Calculated properties

Crystal	Space group	System	Functional	Remark	Result
electron-induced dipolar dissociation of gaseous TaO(OH) into TaO⁺ and OH⁻	-	-	PBE0-D3(BJ)//ωB97X-D3(BJ)	not checked against measurements	thermodynamic threshold (T = 0 K) 11.26 eV
amorphous AlN	-	reaction Al-N + NH3 → Al-NH2 + H-N of one molecule with one Al-N bond, at one 1.84 Å bond picked as typical, with the attacked Al bonded to 4 N, and the leaving N to 4 Al at angles of 85°, 126° and 129° to the bond	rev-vdW-DF2 on r2SCAN+rVV10 geometries	barely checked against measurements; a learned potential made the glass; other bonds change too; probably about 0.2 eV too low, to judge by coupled cluster on molecules; the search is unsure in glasses with a metal; the attacked bond doesn't fully break; includes a lasting rearrangement of the glass	relative TS energy ΔETS (w.r.t. the gas-phase reactant and guest-free glass) 3.18 eV
amorphous InGaZnO4 of low density (5.24 g/cm³)	-	O atom (bonded to 2 Ga and 1 Zn; 3.49 Å from the defect) at interstitial H (charge -1; as H on metal; nearest metals Zn at 1.7 Å, Zn at 1.8 Å, Zn at 2.9 Å, In at 3.0 Å and Ga at 3.6 Å)	HSE06 on r2SCAN geometries	such values missed their lab check; a learned potential made the glass; usually not the lowest form at this charge; includes a lasting rearrangement of the glass	¹⁷O quadrupolar coupling constant C_Q 5.23 MHz
a-Si3N4 slab terminated by NH2 (4.3 nm⁻²) and NH (4.3 nm⁻²)	-	reaction N-H* + WF6 → N-WF5* + HF, 1.16 nm² cell	optB88-vdW//r2SCAN+rVV10	r2SCAN+rVV10 missed its lab check on barriers; its edge-sharing tetrahedra may be unusually reactive; one patch of a glass that a learned potential made; the saddle may be that of another motion; the slab has a lower form	transition-state energy relative to the separated reactants -0.49 eV
SiH2 on a free-standing MoS2 monolayer	-	coverage 0.72 per nm², intact	r2SCAN+rVV10	-	length of the shortest adsorbate-to-surface Si-S bond 2.26 Å; largest change in Si–H bond distance upon adsorption -0.008 Å
reaction CH3NCH* → CH3N* + CH* on Si/Ti-terminated C54-TiSi2(131) (axes a < b < c)	-	-	rev-vdW-DF2	the surface itself rearranges	carbon-nitrogen distance in the activated complex (bond being broken) 1.85 Å; magnitude of the imaginary frequency at the transition state in the rigid-slab approximation 444 cm-1; total net Bader charge of the adsorbed species in the TS geometry -2.17 e; ZPE correction to Ea,fwd -0.10 eV
F at the asymmetric 31° grain boundary (-5 -3 4)/(-3 2 1) in θ-CuAl2	-	lowest arrangement found, 3.63 solute atoms per nm²	LAK + Landauer transport	the same calculation in r2SCAN missed its lab check on pure metals' clean boundaries; the solute changed the boundary's structure; may depend on the cell's size; may not be converged	impurity-induced excess boundary resistance (resistance × area) 0.337 fΩ m²; RA product 1.37 fΩ m²; electron reflection coefficient R (mean), (-5 -3 4) side incidence 56.7 %; electron reflection coefficient R (mean), (-3 2 1) side incidence 55.3 %; Landauer conductance divided by cross-sectional area 0.4086 ×10¹⁵ S/m²
Pca2_1 Hf0.5Zr0.5O2:Nb with 12.5% Nb and 3.12% charge-compensating vacancies, both on the cation sublattice	-	stress-free, one quasi-random Zr14Hf13Nb4O64 cell	r2SCAN+rVV10	not checked against measurements	orientationally averaged ε∞ 5.05
zinc-blende GaAs	F-43m	Te on As's site, charge +1, no free-carrier scattering, 1e20 defects/cm³	PBEsol (partly with r2SCAN force constants) + T-matrix and Boltzmann transport	the same calculation in r2SCAN missed its lab check on dopants that give free carriers; the defect's scattering is probably a little low	lattice thermal conductivity at 300 K with defect scattering from force-constant changes only 31.6 W/m·K
OH-terminated anatase TiO2(001) with 4.7 terminal OH groups per nm²	-	reaction O-H* + MoO2Cl2 → O-MoO2Cl* + HCl (first ligand exchange), 1.28 nm² cell	transition-state theory on HSE06-D3(BJ)//r2SCAN+rVV10	r2SCAN+rVV10 missed its lab check on barriers; a more strongly bound state lies off this path; the products lie above the transition state	log10 of the surface reaction rate constant in s⁻¹, starting from the adsorbed state, at 100 °C 5.2; log10 of the surface reaction rate constant in s⁻¹, starting from the adsorbed state, at 200 °C 6.7; log10 of the surface reaction rate constant in s⁻¹, starting from the adsorbed state, at 300 °C 7.7; log10 of the surface reaction rate constant in s⁻¹, starting from the adsorbed state, at 400 °C 8.3
an isolated pair of neutral Ne and Ti atoms	-	lowest electronic state found, relative to the separate atoms	scalar-relativistic LDA	not checked against measurements	interatomic potential at 2.6 Å -0.034 eV; interatomic potential at 2.8 Å -0.042 eV
wurtzite GaN with Mg on 33.3% of the cation sites and Ta on 16.7% of the cation sites	-	stress-free, one quasi-random Ga24Mg16Ta8N48 cell	DFT (LDA)	not checked against measurements	static dielectric constant perpendicular to c at fixed strain 10.80; ε33^S (static) 13.21
Al3Ti	I4/mmm	Na diffusion by exchange with a vacancy, on Al's site, paired with a vacancy of Al	PBEsol on r2SCAN geometries	the same calculation in r2SCAN missed its lab check; an upper bound	activation energy of diffusion at a fixed vacancy concentration 0.89 eV
bimolecular gas-phase exchange Ga(CH3)3 + SiCl4 → Ga(CH3)2Cl + SiCl3CH3	-	-	ωB97X-D3(BJ)	-	bond length r(Ga–C) (reactant 1, reacting bond) 1.97 Å; MBO of the reacting Ga–C bond in reactant 1 1.03; Hirshfeld atomic charge on gallium in reactant 1 0.52 e; bond distance d(Si–Cl) (reactant 2, reacting bond) 2.02 Å; second-reactant Mayer bond order for the Si–Cl bond that undergoes reaction 1.25; Hirshfeld charge at the Si center of the second reactant 0.34 e
Cl-terminated Si0.5Ge0.5(100)-(2×1) surface with one Cl per dimer atom	-	etch step (*Ge)(*Si)SiCl2 → the surface without it + SiCl2(g) (SiCl2 leaving; once the site has reacted with 1 HCl), 1.22 nm² cell	rev-vdW-DF2//r2SCAN+rVV10	not checked against measurements; includes the strain of a crowded layer; one random arrangement of the alloy; the product is barely a minimum	surface reaction energy before product desorption 1.64 eV
NiCp(NO) adsorbed on Ni(111)	-	-	rev-vdW-DF2	this method missed its lab check on binding energies	harmonic free energy of adsorption at 10 Pa and 200 °C -0.87 eV; harmonic free energy of adsorption at 10 Pa and 300 °C -0.60 eV; harmonic free energy of adsorption at 10 Pa and 400 °C -0.33 eV
H-saturated Si(100)-2×1 (two H per dimer, one on each Si)	-	band of the Si-H stretch of SiH bonded to three Si (3 modes per cell) at the reacting site before the step Si-H* + Si(nPr)Cl3 → Si-Si(nPr)Cl2* + HCl, 1.2 nm² cell	DFT-PBEsol	-	d_avg of the bonds involved in the stretching mode 1.506 Å
single gas-phase pair of neutral Ge and Au atoms	-	lowest electronic state found, relative to the separate atoms	scalar-relativistic Hartree-Fock	not checked against measurements	interatomic potential at 1.4 Å 32.51 eV; interatomic potential at 1.5 Å 20.22 eV; interatomic potential at 1.6 Å 12.31 eV; interatomic potential at 1.8 Å 3.966 eV; interatomic potential at 2 Å 0.584 eV; interatomic potential at 2.2 Å -0.673 eV
hydroxylated monoclinic HfO2(-111), with 2.3 terminal OH and 2.3 bridging OH per nm²	-	surface Hf atom (bonded to 6 O, and to O of the adsorbate; 1.8 Å below the adsorbate-free surface's top heavy atom; one of 2 alike) beside reacted BuPO3H2 (split into C4H10O3P (on Hf) and H (on O)), coverage 0.76 per nm²	r2SCAN ΔSCF on r2SCAN+rVV10 geometries	its lab check passed, but had no case like this; its calibration, in a metal, may not carry over; other products may be lower; less sure for a transition metal in a compound	Hf 4f7/2 binding energy (referenced to the vacuum level of the adsorbate-free surface, calibrated to one measured line) 21.45 eV
Ru on the Al sublattice at the Σ9 (221)[1-10] symmetric tilt GB of CsCl-ordered RuAl	-	substituting for Al 1.7 Å from the boundary plane, one antisite atom per 0.80 nm²	DFT-r2SCAN	not checked against measurements	segregation energy from substitutional solution in the RuAl bulk (negative when the solute is bound) -0.12 eV
amorphous In-Ga-Zn oxide (In:Ga:Zn = 5:1:6)	-	Zn atom (bonded to 4 O; to 5 O without the defect; 2.27 Å from the defect) at an O vacancy (charge 0; the missing O was bonded to 2 In, 1 Ga and 1 Zn; nearest metals Ga at 1.6 Å, In at 1.8 Å, Zn at 2.3 Å, In at 2.7 Å and In at 3.5 Å)	DFT-r2SCAN	not checked against measurements; a learned potential made the glass; with the core hole its sign may differ	initial-state ΔBE(Zn 1s) vs. the Zn mean in the defect-free film 0.53 eV; defect-induced initial-state shift in the Zn 1s binding energy of the same atom 0.80 eV
reaction in which gaseous HfCl4 and Al(N(CH3)2)3 swap ligands to produce gaseous Hf(N(CH3)2)Cl3 and Al(N(CH3)2)2Cl	-	-	ωB97M-V//ωB97X-D3(BJ)	not checked against measurements	heat of reaction ΔH at 298 K -18.3 kJ/mol; free enthalpy of reaction ΔrG at 100 °C and 1 bar -31.2 kJ/mol; free enthalpy of reaction ΔrG at 200 °C and 1 bar -34.4 kJ/mol; free enthalpy of reaction ΔrG at 300 °C and 1 bar -37.5 kJ/mol; free enthalpy of reaction ΔrG at 400 °C and 1 bar -40.6 kJ/mol
layered hexagonal (held flat) GaN with Sc on 41.7% of the cation sites, with the dopants filling adjacent basal planes in turn	-	stress-free, Ga28Sc20N48 cell	DFT-r2SCAN	not checked against measurements	relative energy with respect to the wurtzite phase 160.5 meV per formula unit
gas-phase reaction GeCl2(C2H4) → GeCl2 + C2H4	-	-	CCSD(T)//PBE0-D3(BJ)	not checked against measurements; a ligand is only loosely held	reaction enthalpy for bond cleavage at 298 K 20.1 kJ/mol